Computed values

Sc<sub>5</sub>Ni<sub>2</sub>Sb (space group No. 140)
functional: r²SCAN
ρ<sub>calc</sub>: 4.86 g/cm^3
energy relative to the most stable decomposition products: 15 meV/atom
cohesive energy: 4.57 eV/atom
density of states at the Fermi level: 0.82 per eV per atom

Mn<sub>2</sub>Ir<sub>3</sub>Al (space group No. 65)
functional: r²SCAN
ρ<sub>calc</sub>: 14.33 g/cm^3
energy relative to the most stable decomposition products: 27 meV/atom
cohesive energy: 5.87 eV/atom
density of states at the Fermi level: 0.31 per eV per atom

In<sub>2</sub>BiAs (space group No. 122)
functional: r2SCAN+rVV10
ρ<sub>calc</sub>: 6.54 g/cm^3
energy relative to the most stable decomposition products: 20 meV/atom
cohesive energy: 2.91 eV/atom
density of states at the Fermi level: 0.00 per eV per atom

TiPtAl (space group No. 194)
functional: r²SCAN
ρ<sub>calc</sub>: 9.76 g/cm^3
energy relative to the most stable decomposition products: 9 meV/atom
cohesive energy: 5.64 eV/atom
density of states at the Fermi level: 0.48 per eV per atom

La<sub>12</sub>Ni<sub>6</sub>Ga (space group No. 204)
functional: r²SCAN
ρ<sub>calc</sub>: 6.62 g/cm^3
energy relative to the most stable decomposition products: -1 meV/atom
cohesive energy: 4.37 eV/atom
density of states at the Fermi level: 0.96 per eV per atom

KHCO<sub>2</sub> (space group No. 63)
functional: r²SCAN
ρ<sub>calc</sub>: 2.04 g/cm^3
energy relative to the most stable decomposition products: 96 meV/atom
cohesive energy: 4.67 eV/atom

NiO(OH) (space group No. 8)
functional: r2SCAN+U+rVV10
ρ<sub>calc</sub>: 4.71 g/cm^3
energy relative to the most stable decomposition products: 47 meV/atom
lab value: NiO(OH) (β): density 4.62 g/cm³ (powder, X-ray diffraction)

Ag<sub>2</sub>MnSiSe<sub>4</sub> (space group No. 31)
functional: HSE
ρ<sub>calc</sub>: 5.06 g/cm^3
energy relative to the most stable decomposition products: 0 meV/atom

Cu<sub>5</sub>O<sub>2</sub>(AsO<sub>4</sub>)<sub>2</sub> (space group No. 2)
functional: r2SCAN+U
ρ<sub>calc</sub>: 5.13 g/cm^3
energy relative to the most stable decomposition products: 14 meV/atom

K<sub>3</sub>CoI<sub>5</sub> (space group No. 62)
functional: r2SCAN+U+rVV10
ρ<sub>calc</sub>: 3.78 g/cm^3
energy relative to the most stable decomposition products: 13 meV/atom

Nd<sub>2</sub>Ti<sub>3</sub>O<sub>8</sub>I<sub>2</sub> (space group No. 60)
functional: GGA-PBEsol
ρ<sub>calc</sub>: 5.52 g/cm^3

Sr<sub>3</sub>Ni<sub>2</sub>Cu<sub>4</sub>P<sub>6</sub> (space group No. 139)
functional: r²SCAN
ρ<sub>calc</sub>: 5.61 g/cm^3
energy relative to the most stable decomposition products: 33 meV/atom
cohesive energy: 4.09 eV/atom
density of states at the Fermi level: 0.23 per eV per atom

Nb<sub>3</sub>Cr<sub>3</sub>N (space group No. 227)
functional: r²SCAN
ρ<sub>calc</sub>: 7.92 g/cm^3
energy relative to the most stable decomposition products: 107 meV/atom
cohesive energy: 5.28 eV/atom
density of states at the Fermi level: 0.69 per eV per atom

AgRhS<sub>2</sub> (space group No. 160)
functional: r²SCAN
ρ<sub>calc</sub>: 6.28 g/cm^3
energy relative to the most stable decomposition products: 38 meV/atom
cohesive energy: 3.98 eV/atom

Sc4Ni3Sn4 (space group R3)
functional: r²SCAN
ρ<sub>calc</sub>: 6.09 g/cm^3
energy relative to the most stable decomposition products: 305 meV/atom
cohesive energy: 4.27 eV/atom
density of states at the Fermi level: 0.61 per eV per atom

CaFe2O4-type SrY<sub>2</sub>O<sub>4</sub>
functional: r²SCAN
ρ<sub>calc</sub>: 5.35 g/cm^3
energy relative to the most stable decomposition products: -11 meV/atom
cohesive energy: 6.68 eV/atom
lab value: density 5.28 g/cm³ (polycrystal, 298 K, 98.8% dense, geometric measurement)

Fe<sub>7</sub>Ge (space group No. 123)
functional: r²SCAN
ρ<sub>calc</sub>: 7.99 g/cm^3
energy relative to the most stable decomposition products: 70 meV/atom
cohesive energy: 4.55 eV/atom
density of states at the Fermi level: 0.56 per eV per atom

Zr<sub>2</sub>Be<sub>17</sub> (space group No. 166)
functional: r²SCAN
ρ<sub>calc</sub>: 3.12 g/cm^3
energy relative to the most stable decomposition products: -26 meV/atom
cohesive energy: 4.25 eV/atom
density of states at the Fermi level: 0.16 per eV per atom
lab value: density 3.08 g/cm³ (X-ray)

Zr2TiN2 (space group R-3m)
functional: r²SCAN
ρ<sub>calc</sub>: 6.40 g/cm^3
energy relative to the most stable decomposition products: 124 meV/atom
cohesive energy: 6.65 eV/atom
density of states at the Fermi level: 0.49 per eV per atom

Sr<sub>3</sub>Zr<sub>2</sub>O<sub>7</sub> (space group No. 68)
functional: r²SCAN
ρ<sub>calc</sub>: 5.22 g/cm^3
energy relative to the most stable decomposition products: 16 meV/atom
cohesive energy: 6.53 eV/atom

La<sub>2</sub>NiGa (space group No. 38)
functional: r²SCAN
ρ<sub>calc</sub>: 6.51 g/cm^3
energy relative to the most stable decomposition products: 70 meV/atom
cohesive energy: 4.26 eV/atom
density of states at the Fermi level: 0.83 per eV per atom

CaRh3Ga2 (space group P6/mmm)
functional: r²SCAN
ρ<sub>calc</sub>: 7.91 g/cm^3
energy relative to the most stable decomposition products: 3 meV/atom
cohesive energy: 4.70 eV/atom
density of states at the Fermi level: 0.51 per eV per atom

ZnMn<sub>2</sub>S<sub>4</sub> (space group No. 227)
functional: r²SCAN
ρ<sub>calc</sub>: 3.90 g/cm^3
energy relative to the most stable decomposition products: 39 meV/atom
cohesive energy: 3.72 eV/atom
density of states at the Fermi level: 0.43 per eV per atom

Ba<sub>3</sub>PdIn<sub>2</sub> (space group No. 62)
functional: r²SCAN
ρ<sub>calc</sub>: 5.35 g/cm^3
energy relative to the most stable decomposition products: 61 meV/atom
cohesive energy: 3.02 eV/atom
density of states at the Fermi level: 0.81 per eV per atom